{"formula": "W2Mo2Si7Ge", "sg": "I4mm", "case": "at 4.5 GPa", "xc": "DFT (r2SCAN)", "ΔV/V0 [%]": -1.946}
{"formula": "ScAl2N3", "sg": "P3m1", "case": "at 12 GPa", "xc": "DFT (r2SCAN)", "ΔV/V0 [%]": -5.734}